DFT results

Compound; Space group; Case; measured; Functional; γ_surf [J/m²]
PtAuIn4; R-3m; (11-20) facet, 7.0 Å thick film; -; MACE-MPA-0 (machine-learned potential); 0.63
HfNbC2; P-6m2; (11-20) surface, 6.4 Å film; -; DFT (PBE); 3.29
TaWGeSi3; Amm2; (010) facet, 4.6 Å thick film; -; PET-OMat-S (machine-learned potential); 1.74
aluminum; -; (001) facet, 22.2 Å thick film; Al (Fm-3m): mean surface energy 1.14 J/m² (at 23-32% of melting temperature, possibly oxidized surface, void annealing); PET-OMat-S (machine-learned potential); 0.90